RPBE predicts that diffusion of Ru along the Σ9 (221)[1-10] symmetric tilt grain boundary of fcc Ir (remark: the same calculation in r2SCAN missed its lab check) has an Em(Ru_Ir–V_Ir) along [1-10] of 1.44 eV and an Em(Ru_Ir–V_Ir) along [11-4] of 1.59 eV.